Within r²SCAN, an O atom (bonded to 3 In and 1 Zn; to 2 In and 1 Zn without the defect; 3.86 Å from the defect) at an O vacancy (charge 0; the missing O was bonded to 2 Ga and 1 Zn; nearest metals In at 2.1 Å, Zn at 2.1 Å, Ga at 2.2 Å, Ga at 2.9 Å and In at 3.2 Å) in a-InGaZnO4 (remark: not checked against measurements; a learned potential made the glass; with the core hole its sign may differ) is found to have an initial-state contribution to the O 1s binding energy shift from the average over O atoms in the defect-free film of -0.39 eV and an initial-state O 1s core-level binding energy shift relative to the same atom in the defect-free structure of 0.07 eV.